First-principles data

Within DFT (PBEsol), half-Heusler TiNiSi (+1.2% uniaxial strain along [001]) (remark: without LO-TO splitting) is found to have a highest-frequency Γ mode without LO–TO splitting of 346 1/cm.

orthorhombic Al3 N1 P2 (Imm2) was studied in DFT (PBEsol) (remark: without LO-TO splitting), where its highest-frequency Γ mode without LO–TO splitting equals 655 1/cm.

Within DFT (PBEsol), B2 TiFe (remark: without LO-TO splitting) is found to have a highest-frequency Γ mode without LO–TO splitting of 252 1/cm.

tetragonal ordered Ga₀.₅Al₀.₅N (P4/mmm) (-3% uniaxial strain along [001], other dimensions held) was studied in r2SCAN meta-GGA (remark: without LO-TO splitting), where its highest-frequency Γ mode without LO–TO splitting equals 751 1/cm.